Simulation summary

Crystal  System  Method  Voronoi spin population of the atom [electrons]
Si  Al-Pt pair (Al_Si–Pt_Si), charge 0, spin 1/2, about C1 symmetry, nucleus: Si with 4 Si at 2.35 to 2.36 Å, 3.78 Å from the atom with the most spin  r2SCAN on HSE06 geometries  0.026